With r2SCAN with HSE06's shift, we obtain for amorphous Si90N10 at 2.456 g/cm³ (remark: a learned potential made the glass; this method failed a lab check: refractive index) a n(633 nm) of 4.175.

With r2SCAN with HSE06's shift, we obtain for glassy (In2O3)0.653(ZnO)0.248(MgO)0.099 (remark: a learned potential made the glass) a n(633 nm) of 2.136.

With r2SCAN+rVV10, we obtain for amorphous Si35P30Zr19B16 oxide (remark: a learned potential made the glass) a mass per unit volume of 2.795 g cm⁻³, a Young modulus of 66.8 GPa, an average cation coordination of 4.23, an average distance between bonded atoms of 1.694 angstrom and an energy of formation of -2.82 eV/atom.

Calculations on non-crystalline Co54Ta19Ni18B9 (at.%) with r2SCAN (remark: a learned potential made the glass) yield a mass per unit volume of 11.09 g cm⁻³, a ⟨CN⟩ of 12.1, an average distance between bonded atoms of 2.537 angstrom and an energy of formation of 0.00241 eV/atom.

Calculations on glassy Al0.4Si0.4Ca0.2O1.01N0.39 with r2SCAN (remark: a learned potential made the glass) yield a static relative permittivity of 8.57.

Calculations on glassy Ge17Te83 (at.%) with a learned potential yield a density (d) of 5.447 g cm⁻³, an atomic density of 27.74 atoms/nm³ and a ⟨r⟩ of 2.558.

With r2SCAN with HSE06's shift, we obtain for amorphous Sb33Ge17S50 (remark: a learned potential made the glass) a n(1550 nm) of 3.213.

With r2SCAN with HSE06's shift, we obtain for glassy (ZrO2)0.702(SiO2)0.251(La2O3)0.047 (remark: a learned potential made the glass) a calculated Tauc bandgap Eg of 5.32 eV and a n(633 nm) of 2.020.

Calculations on amorphous Zn57In25Ga18 oxide with r2SCAN+rVV10 (remark: a learned potential made the glass) yield a mass per unit volume of 5.988 g cm⁻³, a Young modulus of 102 GPa, an average cation coordination of 4.69, an average distance between bonded atoms of 2.026 angstrom and an energy of formation of -1.70 eV/atom.

With r2SCAN+rVV10, we obtain for glassy SnO2–ZnO–In2O3 (56.2 mol% SnO2, 35.7 mol% ZnO, 8.1 mol% In2O3) (remark: a learned potential made the glass) a mass per unit volume of 6.407 g cm⁻³, a Young modulus of 116 GPa, an average cation coordination of 5.44, an average distance between bonded atoms of 2.069 angstrom and an energy of formation of -1.71 eV/atom.

Calculations on glassy Ge9Te30Se61 (at.%) with r2SCAN with HSE06's shift (remark: a learned potential made the glass; this method failed a lab check: Tauc gap, between like materials) yield a calculated Tauc bandgap Eg of 0.974 eV.

Calculations on amorphous Sb22Ge10Se68 with r2SCAN (remark: a learned potential made the glass) yield a static relative permittivity of 15.7.